Computed values

VCu4O4 (space group #2) by r2SCAN+U → theoretical least direct gap 0.53 eV
Ni3CuO4 (space group #65) by HSE06 (remark: the magnetic order is undecided) → largest atomic moment 1.68 μB, magnetisation 0.00 T